Calculated properties

## gas-phase reaction Ge(OtBu)2 → Ge(OH)(OtBu) + Me2C=CH2
transition-state theory on CCSD(T)//PBE0-D3(BJ) results
remark: not checked against measurements
lg(k∞/s⁻¹) at T = 200 °C: -12.9
lg(k∞/s⁻¹) at T = 300 °C: -8.3
lg(k∞/s⁻¹) at T = 400 °C: -5.0

## gas-phase reaction Ti(NHMe)(OMe)3 → TiH(OMe)3 + HN=CH2
transition-state theory on ωB97M-V//PBE0-D3(BJ) results
remark: not checked against measurements; the saddle lies below the separated products
lg(k∞/s⁻¹) at T = 200 °C: -8.8
lg(k∞/s⁻¹) at T = 300 °C: -5.1
lg(k∞/s⁻¹) at T = 400 °C: -2.4

## the gas-phase reaction Ta(OEt)5 → Ta(OH)(OEt)4 + C2H4
transition-state theory on ωB97M-V//PBE0-D3(BJ) results
remark: not checked against measurements
lg(k∞/s⁻¹) at T = 200 °C: -15.3
lg(k∞/s⁻¹) at T = 300 °C: -10.3
lg(k∞/s⁻¹) at T = 400 °C: -6.7

## the gas-phase reaction SbH2(SH) → SbH + H2S
transition-state theory on PBE0-D3(BJ) results
remark: not checked against measurements; the products need a change of spin
lg(k∞/s⁻¹) at T = 200 °C: -4.9
lg(k∞/s⁻¹) at T = 300 °C: -1.6
lg(k∞/s⁻¹) at T = 400 °C: 0.6

## the gas-phase reaction AlMe2(NEtMe) → AlHMe2 + MeN=CHMe
transition-state theory on ωB97M-V//PBE0-D3(BJ) results
remark: not checked against measurements; the saddle lies below the separated products
lg(k∞/s⁻¹) at T = 200 °C: -3.7
lg(k∞/s⁻¹) at T = 300 °C: -0.7
lg(k∞/s⁻¹) at T = 400 °C: 1.4

## gas-phase reaction ZrCl3(NiPr2) → ZrCl3(NHiPr) + propene
transition-state theory on ωB97M-V//PBE0-D3(BJ) results
remark: not checked against measurements
lg(k∞/s⁻¹) at T = 200 °C: -16.6
lg(k∞/s⁻¹) at T = 300 °C: -11.2
lg(k∞/s⁻¹) at T = 400 °C: -7.4

## gas-phase reaction Mg(NiPr2)2 → MgH(NiPr2) + iPrN=CMe2
transition-state theory on PBE0-D3(BJ) results
remark: not checked against measurements; the saddle lies below the separated products
lg(k∞/s⁻¹) at T = 200 °C: 0.1
lg(k∞/s⁻¹) at T = 300 °C: 2.4
lg(k∞/s⁻¹) at T = 400 °C: 4.1

## gas-phase reaction SiMe3(NEt2) → SiMe3(NHEt) + C2H4
transition-state theory on PBE0-D3(BJ) results
remark: not checked against measurements
lg(k∞/s⁻¹) at T = 200 °C: -17.2
lg(k∞/s⁻¹) at T = 300 °C: -11.9
lg(k∞/s⁻¹) at T = 400 °C: -8.1

## gas-phase reaction PH2(nPr) → PH3 + propene
transition-state theory on ωB97M-V//PBE0-D3(BJ) results
remark: not checked against measurements
lg(k∞/s⁻¹) at T = 200 °C: -19.7
lg(k∞/s⁻¹) at T = 300 °C: -13.9
lg(k∞/s⁻¹) at T = 400 °C: -9.7

## gas-phase reaction GaH3 → GaH + H2
transition-state theory on ωB97M(2)//PBE0-D3(BJ) results
remark: not checked against measurements
lg(k∞/s⁻¹) at T = 200 °C: -13.5
lg(k∞/s⁻¹) at T = 300 °C: -8.7
lg(k∞/s⁻¹) at T = 400 °C: -5.3

## the gas-phase reaction SnMe3(nBu) → SnHMe3 + C4H8, C4H8: 1-butene
transition-state theory on CCSD(T)//PBE0-D3(BJ) results
remark: not checked against measurements
lg(k∞/s⁻¹) at T = 200 °C: -22.1
lg(k∞/s⁻¹) at T = 300 °C: -15.9
lg(k∞/s⁻¹) at T = 400 °C: -11.5

## gas-phase reaction Ti(nPr)4 → TiH(nPr)3 + propene
transition-state theory on ωB97M(2)//ωB97M-V results
remark: not checked against measurements; the saddle lies below the separated products
lg(k∞/s⁻¹) at T = 200 °C: -0.4
lg(k∞/s⁻¹) at T = 300 °C: 1.9
lg(k∞/s⁻¹) at T = 400 °C: 3.5

## gas-phase reaction SiH3Me → SiHMe + H2
transition-state theory on ωB97M(2)//PBE0-D3(BJ) results
remark: not checked against measurements
lg(k∞/s⁻¹) at T = 200 °C: -15.1
lg(k∞/s⁻¹) at T = 300 °C: -10.0
lg(k∞/s⁻¹) at T = 400 °C: -6.4

## gas-phase reaction Ti(NMe2)3(NiPr2) → TiH(NMe2)3 + iPrN=CMe2
transition-state theory on ωB97M-V//PBE0-D3(BJ) results
remark: not checked against measurements
lg(k∞/s⁻¹) at T = 200 °C: -6.6
lg(k∞/s⁻¹) at T = 300 °C: -3.1
lg(k∞/s⁻¹) at T = 400 °C: -0.7

## the gas-phase reaction TeH(iPr) → Te + C3H8
transition-state theory on CCSD(T)//PBE0-D3(BJ) results
remark: not checked against measurements; the products need a change of spin
lg(k∞/s⁻¹) at T = 200 °C: -4.5
lg(k∞/s⁻¹) at T = 300 °C: -1.5
lg(k∞/s⁻¹) at T = 400 °C: 0.7

## gas-phase reaction Ga(NMe2) → GaH + MeN=CH2
transition-state theory on ωB97M(2)//PBE0-D3(BJ) results
remark: not checked against measurements; the saddle lies below the separated products
lg(k∞/s⁻¹) at T = 200 °C: -3.5
lg(k∞/s⁻¹) at T = 300 °C: -0.4
lg(k∞/s⁻¹) at T = 400 °C: 1.8

## gas-phase reaction GaMe2Et → GaHMe2 + C2H4
transition-state theory on ωB97M-V//PBE0-D3(BJ) results
remark: not checked against measurements
lg(k∞/s⁻¹) at T = 200 °C: -4.7
lg(k∞/s⁻¹) at T = 300 °C: -1.7
lg(k∞/s⁻¹) at T = 400 °C: 0.5

## the gas-phase reaction SiMe3(NiPr2) → SiMe3(NHiPr) + propene
transition-state theory on PBE0-D3(BJ) results
remark: not checked against measurements
lg(k∞/s⁻¹) at T = 200 °C: -17.4
lg(k∞/s⁻¹) at T = 300 °C: -12.1
lg(k∞/s⁻¹) at T = 400 °C: -8.3

## the gas-phase reaction GaCl2(NiPr2) → GaCl2(NHiPr) + propene
transition-state theory on ωB97M(2)//PBE0-D3(BJ) results
remark: not checked against measurements
lg(k∞/s⁻¹) at T = 200 °C: -19.4
lg(k∞/s⁻¹) at T = 300 °C: -13.6
lg(k∞/s⁻¹) at T = 400 °C: -9.5

## gas-phase reaction Si(NMe2)3(NEtMe) → Si(NHMe)(NMe2)3 + C2H4
transition-state theory on ωB97M-V//PBE0-D3(BJ) results
remark: not checked against measurements
lg(k∞/s⁻¹) at T = 200 °C: -18.6
lg(k∞/s⁻¹) at T = 300 °C: -13.0
lg(k∞/s⁻¹) at T = 400 °C: -9.1

## gas-phase reaction Hf(NEtMe)4 → HfH(NEtMe)3 + MeN=CHMe
transition-state theory on ωB97M(2)//PBE0-D3(BJ) results
remark: not checked against measurements; the saddle lies below the separated products
lg(k∞/s⁻¹) at T = 200 °C: -5.5
lg(k∞/s⁻¹) at T = 300 °C: -2.2
lg(k∞/s⁻¹) at T = 400 °C: 0.1

## gas-phase reaction Sb(NiPr2)3 → Sb(NHiPr)(NiPr2)2 + propene
transition-state theory on r²SCAN-D4//PBE0-D3(BJ) results
remark: not checked against measurements
lg(k∞/s⁻¹) at T = 200 °C: -15.1
lg(k∞/s⁻¹) at T = 300 °C: -10.1
lg(k∞/s⁻¹) at T = 400 °C: -6.7

## the gas-phase reaction Zr(NMe2)3(OMe) → ZrH(NMe2)3 + HCHO
transition-state theory on PBE0-D3(BJ) results
remark: not checked against measurements; the saddle lies below the separated products
lg(k∞/s⁻¹) at T = 200 °C: -13.9
lg(k∞/s⁻¹) at T = 300 °C: -9.1
lg(k∞/s⁻¹) at T = 400 °C: -5.7

## gas-phase reaction Zr(iPr)(NMe2)3 → ZrH(NMe2)3 + propene
transition-state theory on CCSD(T)//PBE0-D3(BJ) results
remark: not checked against measurements
lg(k∞/s⁻¹) at T = 200 °C: -1.7
lg(k∞/s⁻¹) at T = 300 °C: 0.9
lg(k∞/s⁻¹) at T = 400 °C: 2.6